Calculated properties

Q: What does r²SCAN give for an isolated 4.12 nm thick (001) slab of niobium monoarsenide (space group I41md) (thickness 28 atomic layers, Nb-terminated upper face and a different lower face, T = 300 K, current flow along the less resistive in-plane <100> axis, decomposed by projection onto atom-centered spheres) (remark: magnetic here, unlike the bulk, perhaps spuriously; very sensitive to the Fermi level)?
A: The relative surface-state contribution to the ballistic conductance (states with over 75% weight within 5 Å of the surface) is 35 %.